DFT results

* Ni2NH (space group P-4m2): PBEsol (remark: doubtful) average DOS within approximately ±0.2 eV of the Fermi level 0.237 states/eV per atom
* cubic platinum monosilicide (space group Pm3̄m): WC average DOS within approximately ±0.2 eV of the Fermi level 0.327 states/eV per atom, mean Fermi velocity ⟨v_F⟩ 9.775 10⁵ m/s
* ferrous selenide, atomically thin sheet: r2SCAN (remark: doubtful) average DOS within approximately ±0.2 eV of the Fermi level 0.647 states/eV per atom
* tetragonal Co₂Si₂Zr (space group I4/mmm), (110) biaxial strain, ε = -2%: r2SCAN average DOS within approximately ±0.2 eV of the Fermi level 0.447 states/eV per atom, strain-induced change in total energy 15.21 meV atom⁻¹, average in-plane stress (tensile positive) -9.425 GPa
* trigonal Ag₂CuSn (space group P3m1): vdW-DF-C09 average DOS within approximately ±0.2 eV of the Fermi level 0.298 states/eV per atom
* trigonal Se₂Te₂WZr (space group P3m1): vdW-DF2 average DOS within approximately ±0.2 eV of the Fermi level 0.419 states/eV per atom
* trigonal Hf₂Se₄Te₂Zr (space group P3m1), (0001) biaxial strain, ε = +1%: r2SCAN+D3(BJ) average DOS within approximately ±0.2 eV of the Fermi level 0.177 states/eV per atom, strain-induced change in total energy 1.667 meV atom⁻¹, average in-plane stress (tensile positive) 1.047 GPa
* trigonal CoNiTe₂ (space group P3̄m1), +1% uniaxial strain parallel to [0001]: PBE average DOS within approximately ±0.2 eV of the Fermi level 0.794 states/eV per atom, mean Fermi velocity ⟨v_F⟩ 3.298 10⁵ m/s, strain-induced change in total energy 0.671 meV atom⁻¹, σ_uniaxial (tensile > 0) 1.134 GPa
* orthorhombic Cd₂GeS₄Zn (space group Amm2), under an applied pressure of 6 GPa: PBEsol average DOS within approximately ±0.2 eV of the Fermi level 0.120 states/eV per atom
* CoIrCuAl (space group I-4m2): WC average DOS within approximately ±0.2 eV of the Fermi level 0.972 states/eV per atom, mean Fermi velocity ⟨v_F⟩ 2.541 10⁵ m/s, spin polarization near E_F -38.66 %, largest local magnetic moment (spin contribution) 1.293 μB
* tetragonal InPbSe₂ (space group P4/mmm), lattice fixed to that of InPbS₂: LDA average DOS within approximately ±0.2 eV of the Fermi level 0.304 states/eV per atom, mean Fermi velocity ⟨v_F⟩ 6.188 10⁵ m/s
* CdZn3O4 (space group P4/mmm): rev-vdW-DF2 (remark: doubtful) average DOS within approximately ±0.2 eV of the Fermi level 0.009 states/eV per atom
* trigonal ordered Sn₀.₅Si₀.₅As (space group P3m1): LDA average DOS within approximately ±0.2 eV of the Fermi level 0.410 states/eV per atom, mean Fermi velocity ⟨v_F⟩ 5.655 10⁵ m/s
* GdYSi4 (space group I-4m2): r2SCAN+rVV10 average DOS within approximately ±0.2 eV of the Fermi level 0.393 states/eV per atom, spin polarization near E_F 0.02 %, largest local magnetic moment (spin contribution) 6.789 μB
* tetragonal MoTe₄Ti (space group P4/mmm): PBEsol average DOS within approximately ±0.2 eV of the Fermi level 1.143 states/eV per atom, spin polarization near E_F 2.23 %, largest local magnetic moment (spin contribution) 1.235 μB
* rhombohedral CNNbZr (space group R3m), under an applied pressure of 10 GPa: LAK average DOS within approximately ±0.2 eV of the Fermi level 0.307 states/eV per atom, mean Fermi velocity ⟨v_F⟩ 7.017 10⁵ m/s